At the transition-state theory on ωB97M-V//r2SCAN+rVV10 level, the reaction O-H* + HfCp2Cl2 → O-Hf(C5H5)Cl2* + CpH (HfCp2Cl2 = dichlorobis(cyclopentadienyl)hafnium) at a full inhibitor layer of acetic acid (bound by AcOH + OH* → C2H3O2* + H2O; 3.4 per nm²) on OH-terminated amorphous SiO<sub>2</sub> (4.1 OH nm⁻²) (10 Pa gas pressure, 1.45 nm² cell) (remark: not checked against measurements; a spectator ligand has slipped on or left its metal; one patch of a glass that a learned potential made; the slab has a lower form; with estimated vibrations) shows a log10[k(250 °C)/s⁻¹] for the adsorbed precursor state reacting of -23.9.
According to transition-state theory on HSE06-D3(BJ)//r2SCAN+rVV10, the reaction AcOH → OAc* + H* (by O-H scission, opening one of the surface's Si-N bonds; AcOH = acetic acid) on non-crystalline Si<sub>3</sub>N<sub>4</sub> with 4.3 surface NH<sub>2</sub> and 4.3 surface NH per square nanometer (10 Pa gas pressure, 1.16 nm² cell) (remark: r2SCAN+rVV10 missed its lab check on sticking probabilities; its edge-sharing tetrahedra may be unusually reactive; one patch of a glass that a learned potential made; the slab has a lower form; with estimated vibrations) has a log10[k(250 °C)/s⁻¹] for the adsorbed precursor state reacting of 7.6.
According to transition-state theory on rev-vdW-DF2//r2SCAN+rVV10, the reaction O-H* + Mo(PhEt)2 → O-Mo(PhEt)(PhEt·H)* (Mo(PhEt)2 = bis(ethylbenzene)molybdenum) at a full inhibitor layer of aniline (bound by aniline + OH* → C6H6N* + H2O; 4.5 per nm²) on OH-terminated amorphous Al<sub>2</sub>O<sub>3</sub> (7.2 OH nm⁻²) (10 Pa gas pressure, 1.11 nm² cell) (remark: not checked against measurements; a structure isn't fully relaxed; a surface atom is drawn up, over an unknown barrier; crowded by its periodic images; from a constrained structure, not a true saddle; one patch of a glass that a learned potential made; the slab has a lower form; with estimated vibrations) has a log10[k(250 °C)/s⁻¹] for the adsorbed precursor state reacting of -78.9.
According to transition-state theory on optB88-vdW//r2SCAN+rVV10, the reaction Hf(NMe2)4 → Hf(NMe2)3* + NMe2* (Hf(NMe2)4 = tetrakis(dimethylamido)hafnium) at a full inhibitor layer of hexanethiol (bound by HexSH → C6H13S* + ½ H2; 5.7 per nm²), less one molecule per cell, on clean (0001) surface of ruthenium (10 Pa gas pressure, 1.57 nm² cell) (remark: not checked against measurements; a structure isn't fully relaxed; from a constrained structure, not a true saddle; with estimated vibrations) has a log10[k(250 °C)/s⁻¹] for the adsorbed precursor state reacting of -53.7.
According to transition-state theory on optB88-vdW//r2SCAN+rVV10, the reaction Ru(tmm)(CO)3 → Ru(tmm)(CO)2* + CO (Ru(tmm)(CO)3 = tricarbonyl(trimethylenemethane)ruthenium) at a full inhibitor layer of butanethiol (bound by BuSH + OH* → C4H9S* + H2O; 3.3 per nm²) on amorphous HfO2 with 6.7 OH per nm² (1.19 nm² cell, gas at 10 Pa) (remark: not checked against measurements; a structure isn't fully relaxed; from a constrained structure, not a true saddle; one patch of a glass that a learned potential made; with estimated vibrations) has a log10[k(250 °C)/s⁻¹] for the adsorbed precursor state reacting of -22.8.
According to transition-state theory on optB88-vdW//r2SCAN+rVV10, the reaction [C5H7O2]* + Hf(MeCp)2Me(OMe) → Me* + [C5H7O2]Hf(MeCp)2(OMe)* (Hf(MeCp)2Me(OMe) = methoxo(methyl)bis(methylcyclopentadienyl)hafnium) at a full inhibitor layer of acetylacetone (enol) (bound by Hacac → C5H7O2* + ½ H2; 2.7 per nm²) on bare W(110) (1.48 nm² cell, gas at 10 Pa) (remark: not checked against measurements; an unconfirmed saddle; with estimated vibrations) has a log10[k(250 °C)/s⁻¹] for the adsorbed precursor state reacting of -15.9.